Computed values

formula; space group; system; theory; lowest q = 0 optical phonon frequency ν_opt (minus sign if imaginary) [cm⁻¹]
TiNbRu2; P4/mmm, tetragonal; -0.75% uniaxial strain along [110]; PET-OMat-S (machine-learned potential); 133.1